Calculated properties

crystal; case; theory; remark; ε(+2/+1) − E_VBM (monoclinic ZrO2) [eV]; ε(+1/0) − E_VBM (monoclinic ZrO2) [eV]
O vacancy near the monoclinic-ZrO2(001)/amorphous-SiO2 interface; 0.6 Å into the amorphous SiO2 from interface 1, at a site bonded to 1 Si + 1 Zr; r²SCAN; "one site in one model; a metastable level in HSE06; the same calculation in HSE06 missed its lab check"; 3.71; 3.18